Simulation summary

compound, system, method, net Bader charge on the Hf atom [e], bond length from the Hf atom to its nearest bonded surface atom [angstrom]
clean m-HfO2(-111), "top Hf atom (originally bonded to 6 O), surface unit cell of 1.31 nm²", r²SCAN+rVV10, 2.69, 1.97